When the (1 0 0) surface of Ba3IrO7 [P4/mbm] (7.8 Å thick) is calculated with DFT (PBEsol), the mean density of states in a window of roughly ±0.2 eV centred on EF is 0.596 states/eV per atom, the spin polarization near EF is 70.87 % and the maximum spin magnetic moment on a single atom is 0.361 Bohr magnetons.
When the (100) surface of CaPtZnAl2 [I4mm] (8.2 Å film) is calculated with DFT (LDA), the mean density of states in a window of roughly ±0.2 eV centred on EF is 0.609 states/eV per atom.
When the (0 0 1) surface of NaPoSe2 [I41/amd] (11.9 Å thick) is calculated with hybrid DFT (HSE06), the mean density of states in a window of roughly ±0.2 eV centred on EF is 0.179 states/eV per atom.
We ran SCAN+rVV10 on the (101) surface of Ag4Cu3 [I4/mmm] (8.4 Å film) and found that its mean density of states in a window of roughly ±0.2 eV centred on EF is 0.297 states/eV per atom.
When Hf4AlC2Se [P-6m2] is calculated with DFT (r2SCAN), the mean density of states in a window of roughly ±0.2 eV centred on EF is 0.181 states/eV per atom.
When Ti3MoC4 [C2/m] is calculated with DFT (PBEsol), the mean density of states in a window of roughly ±0.2 eV centred on EF is 0.322 states/eV per atom, the GH is 212.2 GPa, the polycrystalline Young's modulus (Hill) is 513.3 GPa, the Poisson's ratio (Voigt–Reuss–Hill average) is 0.209, the aggregate compressional wave velocity VP is 9.784 km s⁻¹ and the shear sound speed (polycrystalline) is 5.933 km s⁻¹.
When the (0 0 1) surface of ZrNiSi [P4/nmm] (19.0 Å thick) is calculated with DFT (LDA), the mean density of states in a window of roughly ±0.2 eV centred on EF is 0.583 states/eV per atom.
We ran AM05 on a (001) film of MgV5Ru6 (t_film ≈ 13 Å, surface ∥ parent {110}_cubic, outermost Ru → Fe) (remark: doubtful) and found that its mean density of states in a window of roughly ±0.2 eV centred on EF is 0.839 states/eV per atom, its spin polarization near EF is -19.72 % and its maximum spin magnetic moment on a single atom is 1.605 Bohr magnetons.
We ran r2SCAN+D4 on CaAg2In [P63/mmc] and found that its mean density of states in a window of roughly ±0.2 eV centred on EF is 0.401 states/eV per atom.
We ran DFT (r2SCAN) on the (0 0 1) surface of RhNi4Cu4 [I4/mmm] (3.5 Å thick) and found that its mean density of states in a window of roughly ±0.2 eV centred on EF is 0.849 states/eV per atom, its spin polarization near EF is -55.84 % and its maximum spin magnetic moment on a single atom is 0.796 Bohr magnetons.
When a (0001) film of Pt2Cu (ca. 13 Å thick, outermost platinum exchanged for gold) is calculated with DFT (r2SCAN), the mean density of states in a window of roughly ±0.2 eV centred on EF is 0.431 states/eV per atom.
We ran DFT (r2SCAN) on the (1 1 0) surface of TiNb [P4/nmm] (4.6 Å thick) and found that its mean density of states in a window of roughly ±0.2 eV centred on EF is 1.319 states/eV per atom.